Task: estimate the r²SCAN on HSE06 geometries result for a Pt atom occupying a Mg lattice site (Pt_{Mg}) in magnesium monoxide (MgO) (charge +1, spin 1/2, about D4h symmetry, nucleus: Mg with 6 O at 2.02 to 2.11 Å, 4.28 Å from the atom with the most spin, mean of 2 alike) (remark: the isotropic part lacks core polarization).
Answer: A_iso(²⁵Mg) -5.73 MHz and ²⁵Mg axial hyperfine parameter b (A∥ = a + 2b) -0.67 MHz